According to r2SCAN with HSE06's shift, a-Si23As27Se50 (at.%) (remark: a learned potential made the glass; this method failed a lab check: Tauc gap, between like materials) has a calculated Tauc gap of 1.972 eV.
According to r2SCAN with HSE06's shift, a-(Al2O3)0.351(SiO2)0.378(HfO2)0.27 (remark: a learned potential made the glass) has a calculated Tauc gap of 6.153 eV and a n(633 nm) of 1.682.
According to r2SCAN with HSE06's shift, a-In9Ge22Te69 (at.%) (remark: a learned potential made the glass; this method failed a lab check: Tauc gap, between like materials) has a calculated Tauc gap of 0.644 eV.
According to r2SCAN with HSE06's shift, a-(Ta2O5)0.696(ZnO)0.214(Al2O3)0.089 (remark: a learned potential made the glass) has a calculated Tauc gap of 4.725 eV and a n(633 nm) of 2.037.
According to r2SCAN with HSE06's shift, a-Ge20Sb11Te69 (at.%) (remark: a learned potential made the glass; this method failed a lab check: Tauc gap, between like materials) has a calculated Tauc gap of 0.567 eV.
At the r2SCAN with HSE06's shift level, a-(HfO2)0.787(La2O3)0.093(TiO2)0.12 (remark: a learned potential made the glass) shows a calculated Tauc gap of 4.423 eV and a n(633 nm) of 2.103.
According to r2SCAN with HSE06's shift, amorphous Al55Zr28Hf17 oxynitride with 37% N (remark: a learned potential made the glass) has a calculated Tauc gap of 3.736 eV and a n(633 nm) of 2.155.
At the r2SCAN with HSE06's shift level, a-(ZrO2)0.674(SiO2)0.221(Ta2O5)0.105 (remark: a learned potential made the glass) shows a calculated Tauc gap of 5.196 eV and a n(633 nm) of 2.002.
According to r2SCAN with HSE06's shift, a-(ZrO2)0.901(Al2O3)0.066(La2O3)0.033 (remark: a learned potential made the glass) has a calculated Tauc gap of 5.138 eV and a n(633 nm) of 2.143.
According to r2SCAN with HSE06's shift, a-Ge39Sb10Te51 (at.%) (remark: a learned potential made the glass; this method failed a lab check: Tauc gap, between like materials) has a calculated Tauc gap of 0.413 eV.
According to r2SCAN with HSE06's shift, amorphous Sb46Sn14Te21S19 (remark: a learned potential made the glass; this method failed a lab check: Tauc gap, between like materials) has a calculated Tauc gap of 0.442 eV.
At the r2SCAN with HSE06's shift level, amorphous Si53Al29Ca13Ti5 oxide (remark: a learned potential made the glass) shows a calculated Tauc gap of 4.141 eV and a n(633 nm) of 1.601.